Computed values

r²SCAN+rVV10 gives W(CO)6 at bare θ-TaN(0001) with Ta termination (coverage 1.12 × 10¹⁴ cm⁻², molecular state) (remark: the surface is metastable, as it has a lower form) an E_def,surf of 0.47 eV, a distortion energy of the adsorbate, E_dist,ads of 13.67 eV, an adsorbate-slab interaction energy, excluding deformation energies of -22.71 eV and an adsorption energy contribution from nonlocal vdW correlation of -1.22 eV. rev-vdW-DF2 predicts that the OH adsorbate on the Rh(111) slab with a pre-existing adlayer of 1.3 Cp rings/nm² (cell cross-section 1.57 nm^2) (remark: this method missed its lab check on clean surfaces) has an E_f (vs. H2O(g), H2(g)) of -0.03 eV. PBEsol on r²SCAN geometries gives a single interstitial Na atom in a-Mo2C (largest interstitial voids as initial sites, relaxed, arithmetic mean over sites) (remark: the same calculation in r2SCAN missed its lab check; a learned potential made the glass; a lower path may be missing; other atoms move most in some hops; single hops understate the barrier to diffusion) a lowest barrier for a single hop of 2.06 eV and a solution energy at the saddle point of the lowest-barrier hop, relative to bulk Na of 5.06 eV. ωB97M-V/C-PCM//B3LYP-D4 gives cleavage of the Sn–O bond by the oxygen atom of NH2OH in a Sn(OH)3-OSn(OH)3 cluster representing SnO2 in water (microsolvated by 3 extra waters, 1 mol/L etchant, metal binds the entering ligand first) (remark: this method missed its lab check; the change with temperature is unreliable; the metal has fewer neighbors than in many solids, so may react far more easily than its film; the metal may hold too few waters; ωB97M-V's barriers on metals are below measured ones; forms with a further bridge, which can be much lower, were left out) a base-10 logarithm of the per-bond Eyring rate in s⁻¹ at 80 °C and an etchant concentration of 1 mol L⁻¹ of 7.2. HSE06 ΔSCF on r²SCAN+rVV10 geometries predicts that a C atom (in C4FeO4; bonded to O and Fe; one of 4 alike) of the adsorbed product of the step Fe(CO)5 → Fe(CO)4* + CO on hydroxylated monoclinic HfO2(-111) surface (2.3 terminal OH/nm², 2.3 bridging OH/nm²) (θ = 0.76 nm⁻²) (remark: its lab check passed, but had no case like this; the product may have lower forms; less sure, as electrons probably drifted into a level that the hole pulls down) has a BE(C 1s) relative to E_vac of the surface prior to adsorption (single-line experimental calibration) of 292.54 eV. HSE06 gives Fe on Zr's site in monoclinic ZrO2 [P21/c] (charge -2, spin 2, about C1 symmetry, nucleus: O with 2 Zr at 2.00 to 2.03 Å and 1 Fe at 2.15 Å, 2.15 Å from the atom with the most spin) an isotropic part of the ¹⁷O hyperfine tensor of -8.97 MHz, an A_dip(¹⁷O) (A∥ = A_iso + 2A_dip) of -1.93 MHz, an electric quadrupole interaction constant eQV_zz/h of O-17 of -0.42 MHz, an asymmetry parameter η of 0.45, a spin-up minus spin-down electron count in the atom's Voronoi cell of 0.049 electrons and a N_s↑ − N_s↓ in the atom's PAW sphere of 0.004 electrons. r²SCAN+rVV10 predicts that the removal of one surface atom as Nb(g) on niobium (110) surface, bare before adsorption, with 13.0 × 10¹⁴ O atoms/cm² adsorbed (0.92 nm^2 surface supercell) (remark: not checked against measurements; an upper bound) has a removal energy of the most easily removed site found, with surface species providing any ligands of 6.78 eV. G0W0@ωB97X-D3(BJ)//ωB97X-D3(BJ) predicts that gaseous OsF2 (name: osmium difluoride) (remark: not checked against measurements) has a BE of occupied level 1 (levels counted from the highest, degeneracies grouped) of 9.3 eV, a BE of occupied level 2 (levels counted from the highest, degeneracies grouped) of 10.5 eV, a BE of occupied level 3 (levels counted from the highest, degeneracies grouped) of 10.9 eV, a BE of occupied level 4 (levels counted from the highest, degeneracies grouped) of 11.4 eV, a BE of occupied level 5 (levels counted from the highest, degeneracies grouped) of 12.3 eV and a BE of occupied level 6 (levels counted from the highest, degeneracies grouped) of 14.2 eV. r²SCAN+rVV10 gives a polar Pca2_1 Hf0.5Zr0.5O2(001) slab between the (110) faces of two tungsten electrodes shorted together (8 cation planes thick, ordered alloy, bcc W strained to fit the film, single domain, polarization counted from cubic fluorite, with Ge in place of all the outermost cations at its top interface, polarized toward the top interface, planes counted from the interface that the polarization points away from) (remark: not checked against measurements; an interface reacted) a layer-averaged cation Bader charge (cation layer 7) of 2.67 e and a layer-averaged cation Bader charge (cation layer 8) of 1.48 e. HSE06 gives Sc on La's site in hexagonal La2O3 [P-3m1] (net spin 1 μB at charge +1 and 0 μB at charge 0) (remark: the host also self-traps holes; such energies were too low in their lab check) an E_abs for hole photoemission to the valence band from q = +1 (vertical) of 1.68 eV. r²SCAN+rVV10 predicts that one N2 molecule in non-crystalline WO3 (energetically preferred site in one glass model, centered 2.98 Å from the nearest atom of the unperturbed network, closest approach N–O at 2.84 Å, guest at rest) (remark: a learned potential made the glass; its cells are open ones, with large voids) has a net charge of the molecule from Bader analysis of 0.00 e, an intramolecular bond length of 1.111 Å, a largest shift in position of a host atom of 0.17 Å and a glass strain energy of 0.04 eV. PBEsol ΔSCF on r²SCAN+rVV10 geometries predicts that a surface Pt atom (bonded to 9 Pt, and to O of the adsorbate; level with the adsorbate-free surface's top heavy atom; one of 3 alike) beside intact adsorbed O2 on pristine Pt(111) (θ = 0.94 nm⁻²) has a BE(Pt 4f7/2) relative to the Fermi edge with single-line experimental calibration of 71.12 eV and a Pt 4f7/2 BE shift from the substrate signal of 0.06 eV. r2SCAN gives Cd_i migration in Ta4N3 [I4/mmm] (vacancy-ordered rock-salt structure) a Bader charge of Cd in the lowest-energy configuration of -0.82 e, a μ(Cd) in the lowest-energy state of 0 Bohr magnetons, a relaxation volume Ω_rel of the lowest-energy state of 18.7 Å³, a closest Cd-Ta contact in the lowest-energy structure of 2.45 Å and a closest Cd-N contact in the lowest-energy structure of 3.06 Å. PBEsol ΔSCF on HSE06 geometries gives a Si atom (bonded to 4 O at 1.58 to 1.62 Å; 3.8 Å from the defect's centre; 3.3 Å into the amorphous SiO2 from the other interface) at interstitial C (charge +2; 3.9 Å into the amorphous SiO2 from the interface) in a stack of heterostructure of SiO2 on 4H-SiC with (11-20) substrate orientation (remark: atoms' shifts narrowly missed their lab check; one small model of the interface; includes a wider rearrangement of the stack; not converged with the cell's size; the frozen core made Si's shifts 12% too large in test molecules; includes this model's interface dipole) a Si 2p XPS peak shift toward higher binding energy relative to the mean line inside defect-free 4H-SiC of 2.46 eV, an initial-state Si 2p CLS vs. the mean line of the defect-free 4H-SiC interior of 1.01 eV and a final-state contribution to the Si 2p core-level shift relative to the mean line inside defect-free 4H-SiC of 1.45 eV. transition-state theory on r²SCAN+rVV10 predicts that an individual Ge atom on the (110) surface of Al (remark: this method missed its lab check on barriers; the search for paths was incomplete; a saddle lies slightly off the traced path; the prefactor is assumed, and may be tenfold off) has a rate per path of the adatom exchange mechanism with a surface-layer atom at 25 °C of 0.00032 s⁻¹, a rate per path of the adatom exchange mechanism with a surface-layer atom at 100 °C of 0.50 s⁻¹, a rate per path of the adatom exchange mechanism with a surface-layer atom at 250 °C of 2100 s⁻¹ and a rate per path of the adatom exchange mechanism with a surface-layer atom at 400 °C of 220000 s⁻¹. HISS gives a-Ga2O3 + 1 H2O (incorporated molecularly or as 2 OH) (at a site beside a void where it rests at charge 0 as two hydroxyls, with O bonded to Ga at 1.82 Å, Ga at 2.08 Å, and O bonded to Ga at 1.88 Å, Ga at 1.98 Å, Fermi level at the conduction band minimum, against water vapour) (remark: a learned potential made the glass; not checked against measurements, and a related check on crystals missed; without dispersion; one site in one model) a formation energy in charge state 0 of -1.56 eV.